First-principles data

formula & functional & minimum Ta-Ta bond length between adsorbate and surface [angstrom] & nearest-neighbour Ta_ads–Al_surf distance [angstrom] & nearest-neighbour C_ads–Al_surf distance [angstrom] & nearest-neighbour N_ads–Al_surf distance [angstrom] & Ta–C bond length in the adsorbate [angstrom] & longest C-H bond length in the adsorbate [angstrom] \\
\hline
Ta(CH$_{3}$NCH$_{2}$) on Al-terminated Al$_{3}$Ta(110) & rev-vdW-DF2 & 2.54 & 2.65 & 2.25 & 1.98 & 2.31 & 1.11 \\